Calculated properties

[PET-OMAD-S (machine-learned potential)] C1 Hf1 N2 Nb2 [P3m1, trigonal]: lowest optical phonon at the zone centre (negative if imaginary) = 112.3 cm⁻¹
[SevenNet-l3i5 (machine-learned potential)] L12 MnPt3 [Pm-3m], at 6 GPa: lowest optical phonon at the zone centre (negative if imaginary) = 113.2 cm⁻¹
[DFT (r2SCAN)] silicon-XII, ε_[0001] = -0.5%, uniaxial: lowest optical phonon at the zone centre (negative if imaginary) = 152.2 cm⁻¹
[PET-OMAD-S (machine-learned potential)] O5 Ti1 W1 [Pmn21, orthorhombic]: lowest optical phonon at the zone centre (negative if imaginary) = 25.80 cm⁻¹
[PBE+D3(BJ)] 1T-tin diselenide: lowest optical phonon at the zone centre (negative if imaginary) = 123.3 cm⁻¹
[GFN1-xTB (tight binding)] Ga4Al2P3As3 [P3m1]: lowest optical phonon at the zone centre (negative if imaginary) = 38.25 cm⁻¹
[GFN1-xTB (tight binding)] ordered AlP0.25As0.5Sb0.25 [Cm, monoclinic]: lowest optical phonon at the zone centre (negative if imaginary) = -25.76 cm⁻¹
[PET-OMat-S (machine-learned potential)] rock-salt indium monotelluride, -3.6% biaxial strain parallel to (001): lowest optical phonon at the zone centre (negative if imaginary) = -29.70 cm⁻¹
[rev-vdW-DF2] beta-tin monosulfide, ε_[001] = +1.6%, uniaxial: lowest optical phonon at the zone centre (negative if imaginary) = -84.50 cm⁻¹
[revPBE+D3] ordered ZnS0.5Se0.5 [P-4m2, tetragonal], +1.6% biaxial strain parallel to (110): lowest optical phonon at the zone centre (negative if imaginary) = 42.07 cm⁻¹
[PET-OMAD-S (machine-learned potential)] Mo1 Si6 W2 [C222, orthorhombic]: lowest optical phonon at the zone centre (negative if imaginary) = 146.0 cm⁻¹
[DFT (PBEsol)] ScLi2 [I4/mmm], on the lattice of ScAg2: lowest optical phonon at the zone centre (negative if imaginary) = 284.9 cm⁻¹
[non-SCC DFTB (tight binding)] coesite (silica), -1.5% biaxial strain parallel to (001): lowest optical phonon at the zone centre (negative if imaginary) = 77.30 cm⁻¹
[PBE+D4] Ga2 Si1 Te1 [P3m1, trigonal]: lowest optical phonon at the zone centre (negative if imaginary) = 39.19 cm⁻¹
[rigid-ion Morse (force field)] ordered Sn0.5Ge0.25Si0.25O2 [Cmmm, orthorhombic]: lowest optical phonon at the zone centre (negative if imaginary) = 54.39 cm⁻¹
[SevenNet-0+D3(BJ) (machine-learned potential)] LaScAl2O6 [R32]: lowest optical phonon at the zone centre (negative if imaginary) = -202.4 cm⁻¹
[PET-OMAD-S (machine-learned potential)] C2 Ge2 Si3 Zr1 [Cmm2, orthorhombic]: lowest optical phonon at the zone centre (negative if imaginary) = -53.16 cm⁻¹
[MACE-MPA-0 (machine-learned potential)] C2 Li2 Mg1 O6 [R-3, rhombohedral]: lowest optical phonon at the zone centre (negative if imaginary) = 113.0 cm⁻¹
[PET-OMat-S (machine-learned potential)] silver copper sulfide [Cmcm, orthorhombic], +1.5% biaxial strain parallel to (001): lowest optical phonon at the zone centre (negative if imaginary) = 33.30 cm⁻¹
[DFT (PBE)] ordered Mg0.5Zn0.5O [P3m1, trigonal]: lowest optical phonon at the zone centre (negative if imaginary) = 92.54 cm⁻¹
[DFT (r2SCAN)] AlPO4 [I-4], -2.25% biaxial strain in the (001) plane: lowest optical phonon at the zone centre (negative if imaginary) = 140.1 cm⁻¹
[DFT (LDA)] S4 Sn1 Zr1 [P2/m, monoclinic], under 2 GPa: lowest optical phonon at the zone centre (negative if imaginary) = 50.00 cm⁻¹
[DFT (PBE)] ordered LiTa0.5Nb0.5O3 [R-3, rhombohedral]: lowest optical phonon at the zone centre (negative if imaginary) = -113.8 cm⁻¹, mean electronic relative permittivity = 5.875, long-wavelength refractive index (mean over directions) = 2.424, birefringence (extraordinary less ordinary index) = 0.111
[PET-OMat-S (machine-learned potential)] Nb2 O10 Ta1 V1 [Amm2, orthorhombic]: lowest optical phonon at the zone centre (negative if imaginary) = -70.51 cm⁻¹
[DFT (PBEsol)] ordered Cd0.25Zn0.75S0.5Se0.5 [R3m, rhombohedral], -1.2% biaxial strain parallel to (11-20): lowest optical phonon at the zone centre (negative if imaginary) = 35.78 cm⁻¹
[DFT (PBEsol)] D019 Ti3Ga [P63/mmc]: lowest optical phonon at the zone centre (negative if imaginary) = 131.8 cm⁻¹
[GFN1-xTB (tight binding)] Mo2 Se8 Ta1 W1 [Pmm2, orthorhombic]: lowest optical phonon at the zone centre (negative if imaginary) = 16.98 cm⁻¹
[EAM (force field)] Cu2ZrPd [P4/mmm]: lowest optical phonon at the zone centre (negative if imaginary) = 44.04 cm⁻¹
[PET-OMat-S (machine-learned potential)] Cd1 Er1 Y1 Zn1 [F-43m, cubic]: lowest optical phonon at the zone centre (negative if imaginary) = 81.19 cm⁻¹
[MEAM (force field)] Co1 Fe1 Ni1 [P3m1, trigonal]: lowest optical phonon at the zone centre (negative if imaginary) = 119.1 cm⁻¹
[DFT (PBEsol)] N8 Si3 Zr3 [P-6, hexagonal]: lowest optical phonon at the zone centre (negative if imaginary) = -158.3 cm⁻¹, mean electronic relative permittivity = 6.078, long-wavelength refractive index (mean over directions) = 2.465, birefringence (extraordinary less ordinary index) = 0.091
[PET-OMat-S (machine-learned potential)] Co7Fe3 [P3m1]: lowest optical phonon at the zone centre (negative if imaginary) = 42.90 cm⁻¹